[DFT (r2SCAN)] CeAuIn (P-62m) (remark: the magnetic order is undecided): magnetic moment = 0.39 μB/atom
[r2SCAN+U] K4Ni3O6 (P1): formation energy = -1.31 eV/atom
[r2SCAN+rVV10] HfBi4 (P4/mcc): shear modulus = 16 GPa, Young's modulus = 41 GPa
[DFT (r2SCAN)] CuBC4N4 (P-43m): electronic permittivity by r2SCAN = 3.14
[r2SCAN+rVV10] BaCdSbP (I4/mmm): formation energy = -0.78 eV/atom
[r2SCAN+rVV10] Cu3GeSe4 (I-42m): magnetic moment = 0.00 μB/atom
[Meep, on r2SCAN with the gap of HSE06] PrTa3O9 (P21/m): wire-grid extinction ratio at 365 nm = 0.1 dB, wire-grid transmittance at 365 nm = 96 %
[Boltzmann equation in r2SCAN+U] NiTeO4 (P21/c), temperature: 300, grain: 20: mean width of the phonons, as a share of their frequency, at 300 K by the Boltzmann equation in r2SCAN+U = 0.91 %, share of the lattice thermal conductivity that is tunnelling between modes at 300 K by the Boltzmann equation in r2SCAN+U = 1.13 %